Simulation summary

- baddeleyite (ZrO2), substitutional Se on the O site, charge -1, spin 1/2, on the O site with 3 Zr at a mean 2.09 Å, about C1 symmetry, nucleus: Zr with 7 O at 2.06 to 2.29 Å, 3.13 Å from the atom with the most spin: PBEsol on HSE06 geometries (remark: hardly checked against measurements for such a metal; the orbital term is left out, and may be large; the isotropic part lacks core polarization) axial ⁹¹Zr hyperfine coupling b (A∥ = a + 2b) -6.30 MHz
- ordered Hf0.5Zr0.5O2 (Pc), substitutional Ga on the Hf site adjacent to substitutional Ta on the Hf site, polar orthorhombic phase, Hf and Zr in alternate (001) planes, charge -1, spin 1/2, about C1 symmetry, nucleus: Zr with 7 O at 2.03 to 2.29 Å, 3.44 Å from the atom with the most spin: r2SCAN on HSE06 geometries (remark: hardly checked against measurements for such a metal; the isotropic part lacks core polarization; in a test radical the isotropic part was over 25% off the all-electron value) axial ⁹¹Zr hyperfine coupling b (A∥ = a + 2b) -0.66 MHz